Computed values

Task: estimate the r2SCAN+rVV10 result for Pt4SnS6 in R-3m.
Answer: B0 50 GPa

Q: What does r2SCAN+rVV10 give for ZrSnGe2Se6 in P312?
A: The B0 is 28 GPa.

Task: estimate the r²SCAN result for Ca3GeTe4 in R-3m.
Answer: B0 42 GPa

Q: What does r²SCAN give for Pd3Pb2S2 in Pmmn?
A: The B0 is 66 GPa.

Task: estimate the r²SCAN result for DyCu2P2 in P-3m1.
Answer: B0 113 GPa

Task: estimate the r²SCAN result for CrB-type HfAl.
Answer: B0 124 GPa

Q: What does r²SCAN give for alpha-CsSb?
A: The B0 is 12 GPa.

Q: What does GGA-PBEsol give for Na2LiMgB6C6 in P312?
A: The B0 is 138 GPa.

Task: estimate the r2SCAN+D4 result for Zr2PTe2 in R-3m.
Answer: B0 40 GPa

Task: estimate the r²SCAN result for Cs2BiSb in P212121.
Answer: B0 11 GPa

Q: What does GGA-PBEsol give for NaBaMgGaSe4 in I-4?
A: The B0 is 37 GPa.

Task: estimate the r2SCAN+rVV10 result for TiPtSi in F-43m.
Answer: B0 184 GPa